r²SCAN gives P21/c Hf0.5Zr0.5O2 with 6.25% of the cations replaced by Eu, charge-balanced by O vacancies at 1.56% site concentration (0 GPa, Hf15Zr15Eu2O63 quasirandom supercell, single configuration) (remark: not checked against measurements) a ΔE relative to the polar Pca2_1 phase of -39.7 meV per formula unit.
DFT-LDA gives orthorhombic antipolar Hf0.5Zr0.5O2 (space group No. 61, Pbca) containing barium on 6.25% and niobium on 12.5% of its cation sites (0 GPa, Hf13Zr13Nb4Ba2O64 quasirandom supercell, single configuration) (remark: not checked against measurements) a ΔE relative to the polar Pca2_1 phase of -19.5 meV per formula unit.
GGA-PBEsol gives tetragonal (P42/nmc) HfO2 with Sr on 6.25% of the cation sites and Ta on 12.5% of the cation sites (stress-free, one quasi-random Hf26Ta4Sr2O64 cell) (remark: the same calculation in r2SCAN+rVV10 missed its lab check; the tetragonal cell is distorted, and is tetragonal only on average) a ΔE relative to the polar Pca2_1 phase of 12.4 meV per formula unit.
GGA-PBEsol predicts that yttrium and molybdenum co-doped HfO2, monoclinic P21/c polymorph, 12.5% and 6.25% of cation sites respectively (0 GPa, Hf26Y4Mo2O64 quasirandom supercell, single configuration) (remark: not checked against measurements) has a ΔE relative to the polar Pca2_1 phase of -46.8 meV per formula unit.
GGA-PBEsol gives monoclinic (P21/c) Hf0.5Zr0.5O2 with Al on 6.25% of the cation sites and W on 3.12% of the cation sites (stress-free, one quasi-random Zr15Hf14Al2WO64 cell) (remark: not checked against measurements) a ΔE relative to the polar Pca2_1 phase of -49.8 meV per formula unit.
DFT-LDA gives antipolar orthorhombic (Pbca) Hf0.5Zr0.5O2 with Tb on 12.5% of the cation sites and compensating vacancies on 3.12% of the O sites (stress-free, one quasi-random Hf14Zr14Tb4O62 cell) (remark: not checked against measurements) a ΔE relative to the polar Pca2_1 phase of -0.4 meV per formula unit.
GGA-PBEsol predicts that antipolar Pbca-Hf0.5Zr0.5O2 with 12.5% of the host cations replaced by thulium and 3.12% of the oxygen sites left vacant to compensate (0 GPa, Hf14Zr14Tm4O62 quasirandom supercell, single configuration) (remark: not checked against measurements) has a ΔE relative to the polar Pca2_1 phase of -0.9 meV per formula unit.
r2SCAN+rVV10 predicts that the non-polar Pbcn phase of Hf0.75Zr0.25O2 with 12.5% of the cations replaced by Sc and 3.12% of the O sites vacant for charge compensation (0 GPa, Hf21Zr7Sc4O62 quasirandom supercell, single configuration) (remark: not checked against measurements) has a ΔE relative to the polar Pca2_1 phase of 98.1 meV per formula unit.
r²SCAN predicts that antipolar Pbca-ZrO2 with 6.25% of the host cations replaced by europium and 1.56% of the oxygen sites left vacant to compensate (0 GPa, Zr30Eu2O63 quasirandom supercell, single configuration) (remark: not checked against measurements) has a ΔE relative to the polar Pca2_1 phase of -3.6 meV per formula unit.
GGA-PBEsol predicts that barium and niobium co-doped HfO2, monoclinic P21/c polymorph, 3.12% and 6.25% of cation sites respectively (0 GPa, Hf29Nb2BaO64 quasirandom supercell, single configuration) (remark: not checked against measurements) has a ΔE relative to the polar Pca2_1 phase of -50.9 meV per formula unit.
r²SCAN predicts that orthorhombic antipolar ZrO2 (space group No. 61, Pbca) containing silicon on 3.12% and cerium on 3.12% of its cation sites (0 GPa, Zr30SiCeO64 quasirandom supercell, single configuration) (remark: not checked against measurements) has a ΔE relative to the polar Pca2_1 phase of 6.8 meV per formula unit.
DFT-LDA gives monoclinic (P21/c) Hf0.5Zr0.5O2 with La on 6.25% and Gd on 6.25% of cation sites and compensating vacancies on 3.12% of O sites (0 GPa, Hf14Zr14La2Gd2O62 quasirandom supercell, single configuration) (remark: not checked against measurements) a ΔE relative to the polar Pca2_1 phase of -5.0 meV per formula unit.
r2SCAN+rVV10 gives praseodymium-doped tetragonal ZrO2 (space group P42/nmc) with Pr on 6.25% of its cation sites and compensating vacancies on 1.56% of its O sites (0 GPa, Zr30Pr2O63 quasirandom supercell, single configuration) (remark: this method missed its lab check) a ΔE relative to the polar Pca2_1 phase of 0.0 meV per formula unit.
r²SCAN gives antipolar orthorhombic (Pbca) ZrO2 with N on 1.56% of the anion sites and F on 1.56% of the anion sites (unstrained Zr32O62NF supercell) (remark: not checked against measurements) a ΔE relative to the polar Pca2_1 phase of -8.5 meV per formula unit.
DFT-LDA gives monoclinic (P21/c) ZrO2 with Ba on 3.12% of the cation sites and Ta on 6.25% of the cation sites (stress-free, one quasi-random Zr29Ta2BaO64 cell) (remark: not checked against measurements) a ΔE relative to the polar Pca2_1 phase of -32.3 meV per formula unit.
HSE06 on r2SCAN+rVV10 geometries gives antipolar o-Hf0.5Zr0.5O2 (Pbca) doped with 6.25 cat.% Y and with H on 3.12% of the anion sites (0 GPa, Hf15Zr15Y2O62H2 quasirandom supercell, single configuration) (remark: not checked against measurements) a ΔE relative to the polar Pca2_1 phase of -6.7 meV per formula unit.
GGA-PBEsol gives antipolar Pbca-Hf0.75Zr0.25O2 with 12.5% of the host cations replaced by lanthanum and 3.12% of the oxygen sites left vacant to compensate (0 GPa, Hf21Zr7La4O62 quasirandom supercell, single configuration) (remark: not checked against measurements) a ΔE relative to the polar Pca2_1 phase of -3.2 meV per formula unit.
r²SCAN predicts that the tetragonal polymorph of HfO2 (P42/nmc) with 6.25% of its cation sites taken by Sc and 6.25% by P (0 GPa, Hf28Sc2P2O64 quasirandom supercell, single configuration) (remark: the same calculation in r2SCAN+rVV10 missed its lab check; the tetragonal cell is distorted, and is tetragonal only on average) has a ΔE relative to the polar Pca2_1 phase of -81.8 meV per formula unit.